Q: What does G0W0@r2SCAN + r2SCAN+rVV10 relaxation energies give for N at an interstitial site in rhombohedral MoS2 (remark: a lower state may be missing; not converged with the cell's size; not checked against measurements)?
A: The acceptor level (0/−1) above Ev is 0.66 eV.

Q: What does HISS give for Li on Ga's site in β-Ga2O3 in C2/m (on the Ga site with 4 O neighbours at a mean 1.84 Å, net spin 2 μB at charge 0 and 1 μB at charge -1) (remark: this method missed its lab check)?
A: The acceptor level (0/−1) above Ev is 1.97 eV and the acceptor level (0/−1) below Ec is 3.42 eV.

Task: estimate the HSE06 result for As on N's site next to a vacancy of N in wurtzite GaN in P63mc (in its lowest form at each charge) (remark: not checked against measurements).
Answer: acceptor level (0/−1) above Ev 2.83 eV, rate of change with pressure of ET − EV for the (0/-1) level 4 meV/GPa and pressure coefficient of the depth of the (0/-1) charge transition level below the conduction band edge 34 meV/GPa

Task: estimate the DD-RSH-CAM result for Mo at an interstitial site in ZnO (remark: a lower state may be missing; the guest may have taken a host atom's site; less sure for a partly filled d or f shell; an unsure finite-size correction; the host's gap may be too wide; this method missed its lab check).
Answer: transition level (+6/+5) above Ev 0.96 eV and transition level (+6/+5) below Ec 2.98 eV